Mg₂Se₄TeZn₃ (space group R3m), -3.6% uniaxial strain along [1-100]
functional: HSE06 hybrid DFT
a: 4.062 Å
lattice parameter c: 51.82 Å
calculated density: 4.518 g/cc
average nearest-neighbor distance: 2.507 Å
shortest Se nearest-neighbour distance: 2.463 Å
longest Se bond length in the first coordination shell: 2.574 Å

cadmium diarsenide (space group I4₁22), -1.5% uniaxial strain along [110]
functional: HSE06 hybrid DFT
a: 8.001 Å
lattice parameter c: 4.732 Å
calculated density: 5.750 g/cc
average nearest-neighbor distance: 2.528 Å
shortest As nearest-neighbour distance: 2.432 Å
longest As bond length in the first coordination shell: 2.726 Å
measured: unstrained CdAs2 (I4122): a = 7.95, c = 4.67 Å (powder, X-ray diffraction), density 5.8 g/cm³ (directly measured)

AgAlCo₂ (space group Fmmm)
functional: r2SCAN meta-GGA
a: 5.391 Å
unit-cell parameter b: 5.383 Å
calculated density: 7.829 g/cc
average nearest-neighbor distance: 2.653 Å
mean nearest-neighbour (NN) distance of silver for a coordination number of 12: 2.667 Å

TiTaSi (space group P4/nmm)
functional: r2SCAN meta-GGA
a: 3.737 Å
lattice parameter c: 7.094 Å
calculated density: 8.612 g/cc
average nearest-neighbor distance: 2.603 Å
mean nearest-neighbour (NN) distance of titanium for a coordination number of 5: 2.684 Å

ferroelectric lithium metatantalate, +1.5% uniaxial strain along [0001]
functional: r2SCAN meta-GGA
a: 5.115 Å
lattice parameter c: 14.01 Å
calculated density: 7.404 g/cc
average nearest-neighbor distance: 1.935 Å
shortest Ta nearest-neighbour distance: 1.909 Å
longest Ta bond length in the first coordination shell: 2.085 Å
measured: LiTaO3 (R3c): a = 5.155, c = 13.784 Å (undoped, melt Li/Ta 0.951, powder X-ray diffraction); unstrained LiTaO3 (R3c): density 7450 kg/m³, or 7.45 g/cm³ (single crystal, trigonal 3m)

BaCuSn3 (space group I4mm)
functional: r2SCAN meta-GGA
a: 4.944 Å
lattice parameter c: 11.02 Å
calculated density: 6.870 g/cc
average nearest-neighbor distance: 2.862 Å

rock-salt calcium monoselenide
functional: r2SCAN meta-GGA
a: 5.943 Å
calculated density: 3.767 g/cc
average nearest-neighbor distance: 2.972 Å
mean nearest-neighbour (NN) distance of calcium for a coordination number of 6: 2.972 Å
measured: a = 5.91 Å (rocksalt), density 3.8 g/cm³ (cubic, 298 K)

O₃PtSr (space group Cmcm)
functional: r2SCAN meta-GGA
a: 3.205 Å
unit-cell parameter b: 10.28 Å
lattice parameter c: 7.559 Å
calculated density: 8.818 g/cc
average nearest-neighbor distance: 2.124 Å

Ca3S2Te (space group P-3m1), -2.25% biaxial strain in the (0001) plane
functional: r2SCAN meta-GGA
a: 4.090 Å
lattice parameter c: 10.49 Å
calculated density: 3.408 g/cc
average nearest-neighbor distance: 2.904 Å
shortest Te nearest-neighbour distance: 3.088 Å
longest Te bond length in the first coordination shell: 3.088 Å

CuGeNO (space group Pmc2₁)
functional: r2SCAN meta-GGA
a: 3.065 Å
unit-cell parameter b: 6.744 Å
lattice parameter c: 5.100 Å
calculated density: 5.234 g/cc
average nearest-neighbor distance: 1.807 Å
mean nearest-neighbour (NN) distance of copper for a coordination number of 2: 1.885 Å

hafnium dioxide (space group Pca2₁)
functional: r2SCAN meta-GGA
a: 5.247 Å
unit-cell parameter b: 5.030 Å
lattice parameter c: 5.059 Å
calculated density: 10.47 g/cc
average nearest-neighbor distance: 2.060 Å
mean nearest-neighbour (NN) distance of hafnium for a coordination number of 7: 2.149 Å
measured: HfO2 (phase not stated): density 10.2 g/cm³

GaSbSe₂Te (space group Cm)
functional: r²SCAN+D3(BJ)
a: 20.15 Å
unit-cell parameter b: 3.867 Å
lattice parameter c: 6.986 Å
calculated density: 5.918 g/cc
average nearest-neighbor distance: 2.658 Å
cell angle beta (conventional cell): 100.4 °